First-principles data

Within r2SCAN+rVV10, against HSE06's band edges, the Si_P defect in monoclinic SnGeP₄N₈ in Pc is found to have a depth of the impurity acceptor level above the top of the valence band of 0.53 eV and an energy separation between the deepest defect level and the nearest band edge of 0.53 eV.